Simulation summary

In2O3 in the amorphous phase, O atom (bonded to 3 In; to 4 In without the defect; 2.53 Å from the defect) at an O vacancy with one H 2.6 Å away (charge -1; as H on metal; the missing O was bonded to 4 In; the metals nearest to the vacant site are In at 1.8 Å, In at 2.1 Å, In at 2.3 Å, In at 3.0 Å and In at 3.9 Å)
functional: LAK on r2SCAN geometries
remark: such values missed their lab check; a learned potential made the glass; it may ionize in a larger cell; metals trap two of the electrons, and in HSE06 such forms are almost never as stable as charge +1
NQCC C_Q for ¹⁷O: -4.48 MHz

a-Al2O3 functionalized with OH at 7.2 groups/nm², Hf atom (in a molecule with no bond to the surface; bonded to 12 C) of intact adsorbed HfCp2Me2, coverage 0.90 × 10¹⁴ cm⁻²
functional: HSE06 ΔSCF on r2SCAN+rVV10 geometries
remark: its lab check passed, but had no case like this; one small patch, and a learned potential made the glass; the surface is metastable, as it has a lower form; its calibration, in a metal, may not carry over; less sure for a transition metal in a compound
Hf 4f7/2 core-level binding energy (CLBE, from the surface's pre-adsorption vacuum level, aligned to one measured peak): 20.14 eV

amorphous In-Zn-O with In:Zn = 1:1, Zn atom (bonded to 5 O; 3.93 Å from the defect) at interstitial H (charge -1; as H on metal; nearest metals Zn at 1.6 Å, In at 2.0 Å, Zn at 2.4 Å, Zn at 2.7 Å and Zn at 3.1 Å)
functional: HSE06 on r2SCAN geometries
remark: such values missed their lab check; a learned potential made the glass; usually not the lowest form at this charge; includes a lasting rearrangement of the glass
QCC C_Q for Zn-67: 30.5 MHz

amorphous 1:4:1 indium-gallium-zinc oxide, O atom (neighbours Ga at 1.85 Å (which has 4 O), Ga at 1.87 Å (4 O), In at 2.28 Å (6 O); 2.49 Å from the defect) at an O vacancy (charge 0; the missing O was bonded to 2 Ga and 1 Zn; nearest metals Ga at 1.6 Å, Zn at 1.7 Å, Ga at 2.2 Å, Ga at 2.6 Å and In at 3.3 Å)
functional: LAK on r2SCAN geometries
remark: such values missed their lab check; a learned potential made the glass; the sign means little, as η is near 1
NQCC C_Q for ¹⁷O: 3.75 MHz
η (EFG): 0.91

[Pt(C2H3N3)(OH)4(H2O)] (solvent: water), octahedral, singlet, ligand bound by 1 ring N, protonated at ring N; ligand, in any protonation state: 1,2,4-triazole
functional: B3LYP-D4/C-PCM with 12 explicit outer waters
average Pt–N bond distance to the ligand ring: 2.027 Å
average Pt–OH bond length: 2.009 Å
mean Pt–O(H2O) bond length: 2.073 Å
H-bond count with outer waters (solute as donor): 6
number of hydrogen bonds accepted from outer-sphere water molecules: 8

SiH3CH3* dissociation to SiH2CH3* + H* on the Co/Si termination of CoSi(100), EtCp-precovered at 1.9 nm⁻², in-plane cell area 1.56 nm²
functional: r2SCAN+rVV10//rev-vdW-DF2
remark: not checked against measurements; it may split as it lands; the slab's lower magnetic state isn't used
reaction energy with each species adsorbed separately: -0.38 eV

Al(CH3CH(CH2)CH3)Cl* and Cl* formation from Al(CH3CH(CH2)CH3)Cl2* on the RuAl(110) surface terminated by aluminum and ruthenium
functional: RPBE//rev-vdW-DF2
remark: this method puts whole depositions too far uphill
reaction energy with each species adsorbed separately: 0.16 eV

(0001)-oriented wurtzite AlN between short-circuited titanium-terminated TiN(111) electrodes, 8 cation planes thick, rock-salt TiN strained to fit the film, abrupt single-domain model, with 1 N added for each outermost cation at its top interface
functional: r2SCAN+rVV10
remark: not checked against measurements; an electrode reconstructed; such voltages were far off in lab checks, mostly with the wrong sign
top-minus-bottom electron barrier asymmetry at D = 0, expressed as a voltage: 1.06 V